monolayer puckered SnSe (free-standing) containing Zn_Sn; HSE (remark: the defect holds the carrier little better than the perfect sheet does; one charge is never the lowest in HSE06 (negative U); such values missed their lab check); (0/-) acceptor level above the valence band: 1.67 eV; (0/-) acceptor level below the conduction band: -0.07 eV; position of the 0/-1 defect transition level relative to E_vac: -3.10 eV